DFT results

DFT (LDA) gives Al4N3P (Cm, no. 8) a hole mass (harmonic mean over directions) of 0.383 m_e, a shear modulus (Hill average) of 80.54 GPa, a Young's modulus (Hill average) of 206.7 GPa, a Poisson's ratio (Hill average) of 0.283 and a Vickers hardness (empirical estimate) of 12.16 GPa.
DFT-HSE06 predicts that ZnAg2SiSe4 (I-4, no. 82) (remark: doubtful) has a hole mass (harmonic mean over directions) of 0.831 m_e.